Simulation summary

## CH3CH(CH3)NCHCHNC(CH2)CH3* dissociation into CH3CH(CH3)NCHCHN* and CH3CCH2* on the Ni/Si-terminated NiSi(111) surface
RPBE//rev-vdW-DF2 results
Ea from the adsorbed reactant: 1.33 eV
transition-state energy referenced to the vapour-phase reactant: -0.79 eV

## Ir (Fm-3m, no. 225), under (001)[100] shear, all other stress components relaxed
r2SCAN results
remark: past the first instability in r2SCAN
ΔV/V0 at shear strain γ = 12.2%: 1.5 %
ΔV/V0 at shear strain γ = 14%: 1.9 %
ΔV/V0 at shear strain γ = 15.8%: 2.3 %
ΔV/V0 at shear strain γ = 17.5%: 2.7 %

## transition state of the gas-phase protolysis Ru(CH3)Cp(CO)2 + HI → RuCpI(CO)2 + CH4, S = 0 pathway
ωB97X-D3(BJ) results
breaking Ru–C bond length: 2.28 Å
Mayer bond order for the Ru-C bond being cleaved: 0.67
breaking H–I bond length: 2.03 Å
Mayer bond order for the H-I bond being cleaved: 0.53
bond-forming Ru···I distance: 3.72 Å
Mayer bond order between the bond-forming Ru and I atoms: 0.08

## Mo(110) surface with a 1/2 ML (2×1) oxygen overlayer in threefold sites, C atom (bonded to H, N and C; one of 2 alike) of intact adsorbed pyridine, adsorption density 0.89 nm⁻²
PBEsol ΔSCF on r²SCAN+rVV10 geometries results
remark: not checked against measurements
core-level C 1s binding-energy shift (relative to C bonded to H, N and C in gaseous pyridine, after adding the adsorbate-free surface's work function): -1.13 eV

## α-quartz SiO2(0001) slab at a geminal hydroxyl coverage of 9.7 OH/nm², etch step (*O)2SiF2 + CF2(g) → (*O)SiF2-CF2-*O (CF2 inserting into the Si-O back bond), 1.44 nm² supercell
rev-vdW-DF2//r²SCAN+rVV10 results
remark: not checked against measurements
reactant adsorption energy (negative if bound): -0.45 eV
energy change on forming the product from the separated reactants: -0.28 eV
energy change on forming the product from the separated reactants at the most favourable site identified: -0.68 eV

## cuprite (Cu2O), N replacing O (N_O), lowest-energy structure taken separately for each charge
DD-r²SCAN results
remark: not checked against measurements
(+1/0) CTL above the VBM: 0.08 eV
pressure coefficient of ε(+1/0) − EV: 0 meV/GPa
pressure coefficient of EC − ε(+1/0): 21 meV/GPa

## heavily Sb-doped Si3Ge (P-4m2) with 2.08% substitution on the Si sublattice (7.5×10²⁰ cm⁻³), ordered alloy, periodic array of neutral dopants, site beside 2 Si and 2 Ge, at the undoped r2SCAN lattice, site symmetry mm2
r2SCAN results
remark: not checked against measurements; another form is close in energy, and other methods may prefer it; rough, as the carriers share unlike valleys
mean lattice strain Δa/a on cell relaxation: 0.255 %
lattice strain Δc/c₀ at zero stress: 0.327 %
lattice strain ε⊥c for an unconstrained cell: 0.219 %
relative change in lattice parameter per unit dopant concentration: 3.38 Å3
computed strain-induced band-gap shift (dopant lattice strain only): 0.012 eV

## gas-phase reaction Ta(nPr)Cl4 → TaHCl4 + propene
CCSD(T)//PBE0-D3(BJ) results
remark: not checked against measurements
reaction enthalpy at 298 K: 112.3 kJ mol⁻¹

## BaPd2P2 (P4/mmm, no. 123), geometry optimized at the r²SCAN level
LAK + Boltzmann transport with a constant mean free path results
remark: the same calculation in r2SCAN missed its lab check; so anisotropic that a polycrystal's value can lie far from the mean
apparent carrier concentration from the magnitude of the mean Hall coefficient at 295 K: 3.01 ×10²² cm⁻³
Hall mobility per nanometre of carrier mean free path (T = 295 K): 0.925 cm² V⁻¹ s⁻¹

## Al3Ni (Pnma, no. 62), r²SCAN geometry, c < a < b setting
PBEsol results
Sharvin conductance per unit area through the (111) plane: 0.501 ×10¹⁵ S/m²

## Cu(hfac)2 adsorbed on Al-terminated θ-CuAl2(001) precovered with 15.9 Al per nm², 1.83 nm² cell, hfac: hexafluoroacetylacetonate
rev-vdW-DF2 results
remark: it may split as it lands
r_max(C–F), adsorbate-internal bonds: 1.37 Å

## MoO2(NH3)Cl2* → MoO2(NH2)Cl2* + H* on the Mo/N-terminated β-Mo2N(001) surface
harmonic transition-state theory on optB88-vdW//rev-vdW-DF2 results
remark: the same calculation in rev-vdW-DF2 missed its lab check on barriers; only an estimate, as no saddle converged
log10 k_fwd (s⁻¹) at 200 °C: -7.3
log10 k_fwd (s⁻¹) at 300 °C: -3.8
log10 k_fwd (s⁻¹) at 400 °C: -1.3
log10 of the reverse rate constant in s⁻¹ at 300 °C, per site at unit coverages: -2.0